First-principles data

Q: What does DFT-r2SCAN give for a Zn atom (bonded to 4 O; 2.65 Å from the defect) at interstitial H (charge -1; as a hydroxyl; nearest metals Ga at 2.4 Å, Zn at 2.5 Å, Ga at 2.6 Å, Zn at 2.6 Å and Zn at 3.0 Å) in a-InGaZnO$_4$ at a low density of 5.24 g/cm³ (remark: not checked against measurements; a learned potential made the glass; metals trap two of the electrons, and in HSE06 such forms are almost never as stable as charge +1; includes a lasting rearrangement of the glass; without the cell's charged background, about 0.2 eV higher per unit of positive charge; with the core hole its sign may differ)?
A: The initial-state ΔBE(Zn 1s) vs. the Zn mean in the defect-free film is 0.09 eV and the initial-state chemical shift of the Zn 1s XPS binding energy from the same atom's defect-free value is 0.16 eV.